Cs2SnF2Br2Cl2 (space group Fmmm)
functional: PET-MAD-S 1.6 (machine-learned potential)
energy of formation: -2.09 eV per atom

ScMnPt2 (space group P4/mmm)
functional: r2SCAN
energy of formation: -1.04 eV per atom